[r2SCAN] reduced-density amorphous InGaZnO₄ (ρ = 5.24 g cm⁻³), O atom (bonded to 1 In, 1 Ga and 1 Zn; 2.87 Å from the defect) at an O vacancy (charge 0; the missing O was bonded to 2 In, 1 Ga and 1 Zn; nearest metals Ga at 1.6 Å, Zn at 1.7 Å, In at 2.5 Å, In at 3.2 Å and Ga at 3.8 Å) (remark: such values missed their lab check; a learned potential made the glass): ¹⁷O C_Q = 5.19 MHz, asymmetry ηQ of the quadrupole coupling tensor = 0.41
[HSE06 on r²SCAN geometries] amorphous Ga-Zn-O with Ga:Zn = 5:1, O atom (bonded to 2 Ga and 1 Zn at 1.83 to 1.96 Å), quenched structure 2, no defects (remark: such values missed their lab check; a learned potential made the glass): ¹⁷O C_Q = 5.25 MHz
[HSE06 on r²SCAN geometries] amorphous multicomponent oxide with In, Ga and Zn cations in a mole ratio of 5:1:6, O atom (bonded to 1 Ga and 3 Zn; 3.42 Å from the defect) at interstitial H (charge -1; as a hydroxyl; nearest metals In at 2.6 Å, In at 2.7 Å, In at 2.7 Å, Zn at 2.8 Å and Ga at 2.9 Å) (remark: such values missed their lab check; a learned potential made the glass; metals trap two of the electrons, and in HSE06 such forms are almost never as stable as charge +1; includes a lasting rearrangement of the glass): ¹⁷O C_Q = 4.91 MHz
[r2SCAN] amorphous Ga-Zn-O with Ga:Zn = 1:5, O atom (neighbours Zn at 1.95 Å (which has 4 O), Zn at 1.95 Å (4 O), Ga at 2.08 Å (4 O), Zn at 2.11 Å (5 O); 3.87 Å from the defect) at an O vacancy holding one H (charge -1; as H on metal; the missing O was bonded to 1 Ga and 3 Zn; nearest metals Zn at 1.4 Å, Zn at 1.9 Å, Zn at 2.0 Å, Ga at 2.3 Å and Zn at 3.3 Å) (remark: such values missed their lab check; a learned potential made the glass; it may ionize in a larger cell; metals trap two of the electrons, and in HSE06 such forms are almost never as stable as charge +1): ¹⁷O C_Q = 3.68 MHz, asymmetry ηQ of the quadrupole coupling tensor = 0.37
[r2SCAN] amorphous multicomponent oxide with In, Ga and Zn cations in a mole ratio of 1:3:2, O atom (bonded to 3 Ga and 1 Zn at 1.88 to 2.13 Å), quenched structure 4, no defects (remark: such values missed their lab check; a learned potential made the glass): ¹⁷O C_Q = 3.56 MHz, asymmetry ηQ of the quadrupole coupling tensor = 0.36
[r2SCAN] amorphous Ga-Zn-O with Ga:Zn = 1:2, O atom (neighbours Ga at 1.95 Å (which has 4 O), Zn at 1.99 Å (4 O), Zn at 2.14 Å (4 O), Zn at 2.15 Å (3 O); 2.77 Å from the defect) at an O vacancy holding one H (charge -1; as H on metal; the missing O was bonded to 2 Ga and 2 Zn; nearest metals Ga at 1.8 Å, Zn at 2.6 Å, Zn at 2.8 Å, Zn at 3.3 Å and Zn at 3.4 Å) (remark: such values missed their lab check; a learned potential made the glass; metals trap two of the electrons, and in HSE06 such forms are almost never as stable as charge +1; includes a lasting rearrangement of the glass): ¹⁷O C_Q = -2.92 MHz, asymmetry ηQ of the quadrupole coupling tensor = 0.79
[LAK on r²SCAN geometries] amorphous In-Ga-O with In:Ga = 1:5, O atom (bonded to 3 Ga; 2.56 Å from the defect) at an O vacancy holding one H (charge -1; as H on metal; the missing O was bonded to 3 Ga; nearest metals Ga at 1.9 Å, Ga at 2.0 Å, Ga at 2.6 Å, Ga at 3.2 Å and Ga at 3.4 Å) (remark: such values missed their lab check; a learned potential made the glass; metals trap two of the electrons, and in HSE06 such forms are almost never as stable as charge +1): ¹⁷O C_Q = 4.56 MHz
[LAK on r²SCAN geometries] amorphous In-Ga oxide (In:Ga = 1:1), O atom (neighbours In at 2.04 Å (which has 6 O), In at 2.14 Å (5 O), In at 2.15 Å (7 O); 3.4 Å from the defect) at an O vacancy (charge 0; the missing O was bonded to 1 In and 2 Ga; nearest metals Ga at 1.4 Å, Ga at 1.6 Å, In at 2.6 Å, In at 3.8 Å and In at 3.9 Å) (remark: such values missed their lab check; a learned potential made the glass; the sign means little, as η is near 1): ¹⁷O C_Q = 2.20 MHz, asymmetry ηQ of the quadrupole coupling tensor = 0.95
[r2SCAN] amorphous In-Zn oxide (In:Zn = 1:2), O atom (bonded to 4 Zn at 1.96 to 2.24 Å), defect-free, quenched sample 2 (remark: such values missed their lab check; a learned potential made the glass): ¹⁷O C_Q = -2.89 MHz, asymmetry ηQ of the quadrupole coupling tensor = 0.82
[HSE06 on r²SCAN geometries] amorphous multicomponent oxide with In, Ga and Zn cations in a mole ratio of 4:2:3, O atom (bonded to 2 In and 2 Zn; 3.72 Å from the defect) at interstitial H (charge -1; as a hydroxyl; nearest metals In at 2.4 Å, In at 2.5 Å, Ga at 2.9 Å, Ga at 2.9 Å and In at 3.1 Å) (remark: such values missed their lab check; a learned potential made the glass; it may ionize in a larger cell; metals trap two of the electrons, and in HSE06 such forms are almost never as stable as charge +1; includes a lasting rearrangement of the glass): ¹⁷O C_Q = 2.09 MHz
[r2SCAN] amorphous multicomponent oxide with In, Ga and Zn cations in a mole ratio of 3:1:2, O atom (bonded to 3 In and 1 Zn at 1.94 to 2.26 Å), quenched structure 7, no defects (remark: such values missed their lab check; a learned potential made the glass): ¹⁷O C_Q = -2.30 MHz, asymmetry ηQ of the quadrupole coupling tensor = 0.56
[HSE06 on r²SCAN geometries] amorphous In-Zn-O with In:Zn = 5:1, O atom (bonded to 4 In; 3.08 Å from the defect) at interstitial H (charge -1; as H on metal; nearest metals In at 1.9 Å, In at 1.9 Å, Zn at 2.8 Å, Zn at 2.9 Å and In at 3.1 Å) (remark: such values missed their lab check; a learned potential made the glass; usually not the lowest form at this charge; includes a lasting rearrangement of the glass): ¹⁷O C_Q = 3.06 MHz
[HSE06 on r²SCAN geometries] amorphous In-Ga-O with In:Ga = 3:1, O atom (bonded to 3 In; 2.83 Å from the defect) at an O vacancy holding one H (charge +1; as H on metal; the missing O was bonded to 3 In and 1 Ga; nearest metals Ga at 1.7 Å, In at 2.2 Å, In at 2.5 Å, Ga at 3.3 Å and In at 3.4 Å) (remark: such values missed their lab check; a learned potential made the glass): ¹⁷O C_Q = 6.17 MHz
[LAK on r²SCAN geometries] amorphous multicomponent oxide with In, Ga and Zn cations in a mole ratio of 2:2:1, O atom (bonded to 2 In, 1 Ga and 1 Zn; 2.98 Å from the defect) at interstitial H (charge -1; as a hydroxyl; nearest metals Ga at 2.3 Å, In at 2.6 Å, In at 2.7 Å, Ga at 2.7 Å and In at 2.9 Å) (remark: such values missed their lab check; a learned potential made the glass; the structure isn't a minimum in HSE06; metals trap two of the electrons, and in HSE06 such forms are almost never as stable as charge +1): ¹⁷O C_Q = -1.87 MHz
[HSE06 on r²SCAN geometries] amorphous Ga2O3, O atom (bonded to 3 Ga; 2.24 Å from the defect) at an O vacancy (charge 0; the missing O was bonded to 3 Ga; nearest metals Ga at 1.1 Å, Ga at 1.7 Å, Ga at 2.6 Å, Ga at 3.1 Å and Ga at 3.5 Å) (remark: such values missed their lab check; a learned potential made the glass): ¹⁷O C_Q = 6.63 MHz
[r2SCAN] amorphous In-Ga-Zn oxide (In:Ga:Zn = 1:1:2), O atom (bonded to 1 Ga and 2 Zn; 2.87 Å from the defect) at interstitial H (charge +1; as a hydroxyl; nearest metals Zn at 2.2 Å, Zn at 2.5 Å, Zn at 2.5 Å, In at 2.7 Å and Zn at 3.1 Å) (remark: such values missed their lab check; a learned potential made the glass): ¹⁷O C_Q = 6.33 MHz, asymmetry ηQ of the quadrupole coupling tensor = 0.17
[r2SCAN] amorphous Ga-Zn-O with Ga:Zn = 1:1, O atom (bonded to 3 Ga; 3.10 Å from the defect) at an O vacancy (charge +2; the missing O was bonded to 2 Ga and 1 Zn; nearest metals Zn at 2.7 Å, Ga at 2.7 Å, Ga at 3.1 Å, Zn at 3.7 Å and Ga at 3.8 Å) (remark: such values missed their lab check; a learned potential made the glass; the sign means little, as η is near 1): ¹⁷O C_Q = -6.52 MHz, asymmetry ηQ of the quadrupole coupling tensor = 0.97
[LAK on r²SCAN geometries] amorphous In-Zn oxide (In:Zn = 1:1), O atom (bonded to 2 In and 2 Zn; 2.91 Å from the defect) at an O vacancy (charge 0; the missing O was bonded to 2 In and 3 Zn; nearest metals Zn at 1.7 Å, In at 2.0 Å, Zn at 2.2 Å, Zn at 2.6 Å and In at 2.6 Å) (remark: such values missed their lab check; a learned potential made the glass): ¹⁷O C_Q = -1.92 MHz
[HSE06 on r²SCAN geometries] amorphous multicomponent oxide with In, Ga and Zn cations in a mole ratio of 4:1:1, O atom (bonded to 3 In; to 3 In and 1 Ga without the defect; 3.67 Å from the defect) at interstitial H (charge -1; as a hydroxyl; nearest metals In at 2.5 Å, Zn at 2.6 Å, In at 2.7 Å, In at 2.7 Å and In at 3.0 Å) (remark: such values missed their lab check; a learned potential made the glass; it may ionize in a larger cell; metals trap two of the electrons, and in HSE06 such forms are almost never as stable as charge +1): ¹⁷O C_Q = 5.38 MHz
[LAK on r²SCAN geometries] amorphous In-Zn-O with In:Zn = 1:3, O atom (bonded to 2 In and 2 Zn; 3.45 Å from the defect) at interstitial H (charge -1; as a hydroxyl; nearest metals Zn at 2.2 Å, In at 2.4 Å, Zn at 2.5 Å, In at 2.6 Å and Zn at 2.6 Å) (remark: such values missed their lab check; a learned potential made the glass; it may ionize in a larger cell; metals trap two of the electrons, and in HSE06 such forms are almost never as stable as charge +1; includes a lasting rearrangement of the glass; the sign means little, as η is near 1): ¹⁷O C_Q = -2.92 MHz
[HSE06 on r²SCAN geometries] amorphous multicomponent oxide with In, Ga and Zn cations in a mole ratio of 1:3:6, O atom (bonded to 1 In, 1 Ga and 2 Zn; 1.85 Å from the defect) at interstitial H (charge -1; as a hydroxyl; nearest metals Zn at 2.4 Å, Zn at 2.4 Å, Zn at 2.6 Å, Zn at 2.7 Å and In at 2.7 Å) (remark: such values missed their lab check; a learned potential made the glass; it may ionize in a larger cell; metals trap two of the electrons, and in HSE06 such forms are almost never as stable as charge +1): ¹⁷O C_Q = -2.60 MHz
[r2SCAN] amorphous In-Ga-Zn oxide (In:Ga:Zn = 10:1:1), O atom (bonded to 4 In; 3.34 Å from the defect) at an O vacancy holding one H (charge +1; as H on metal; the missing O was bonded to 3 In; nearest metals In at 1.9 Å, In at 2.2 Å, In at 2.8 Å, In at 3.3 Å and In at 3.6 Å) (remark: such values missed their lab check; a learned potential made the glass; the sign means little, as η is near 1): ¹⁷O C_Q = -2.23 MHz, asymmetry ηQ of the quadrupole coupling tensor = 0.99
[LAK on r²SCAN geometries] amorphous multicomponent oxide with In, Ga and Zn cations in a mole ratio of 1:1:4, O atom (neighbours Zn at 1.95 Å (which has 4 O), Zn at 1.97 Å (4 O), Zn at 1.99 Å (2 O), Zn at 2.01 Å (3 O); 2.48 Å from the defect) at an O vacancy holding one H (charge -1; as H on metal; the missing O was bonded to 1 In and 3 Zn; nearest metals Zn at 1.6 Å, Zn at 1.8 Å, In at 2.0 Å, Zn at 2.1 Å and Zn at 3.5 Å) (remark: such values missed their lab check; a learned potential made the glass; it may ionize in a larger cell; metals trap two of the electrons, and in HSE06 such forms are almost never as stable as charge +1): ¹⁷O C_Q = -2.37 MHz, asymmetry ηQ of the quadrupole coupling tensor = 0.54
[r²SCAN with semicore states] amorphous In-Ga-Zn oxide (In:Ga:Zn = 2:1:1), O atom (bonded to 2 In and 2 Zn at 1.95 to 2.11 Å), defect-free, quenched sample 1 (remark: such values missed their lab check; a learned potential made the glass): ¹⁷O C_Q = 2.24 MHz